Simulation summary

oxygen vacancy with incorporated fluorine near the interface between amorphous SiO₂ and the amorphous InGaZnO₄ beneath it (a-InGaZnO₄ side of interface 1, d = 2.2 Å) was studied in HSE (remark: one site in one model; a lower structure may be missing; not checked against measurements), where its Eb(F) referenced to F interstitial 5.1 Å inside a-InGaZnO₄, bound > 0, EF = EV of a-InGaZnO₄ equals -0.88 eV and its F binding energy relative to interstitial F 5.1 Å into a-InGaZnO₄, positive if bound, EF at midgap of a-InGaZnO₄ equals 1.74 eV.